DFT results

crystal & case & functional & remark & log10(rate on oxidised Mo / rate on Si$_{3}$N$_{4}$) at 150 °C & log10(rate on oxidised Mo / rate on Si$_{3}$N$_{4}$) at 250 °C & log10(rate on oxidised Mo / rate on Si$_{3}$N$_{4}$) at 350 °C \\
\hline
amorphous MoO3 with 4.1 OH per nm² (a model of molybdenum's native oxide) versus amorphous Si3N4 with 4.3 NH2 and 4.3 NH per nm² & initial uptake of tris(acetylacetonato)ruthenium with no inhibitor, gas-phase precursor at a pressure of 10 Pa & transition-state theory on optB88-vdW//r2SCAN+rVV10 (no better than guessing on published processes) & r2SCAN+rVV10 missed its lab check on sticking probabilities; first steps on ideal surfaces, not a film's selectivity; one patch of a glass that a learned potential made; the slab has a lower form; this approach missed its lab check on selectivity; uptake on oxidised Mo is rough & 10.5 & 9.7 & 8.2 \\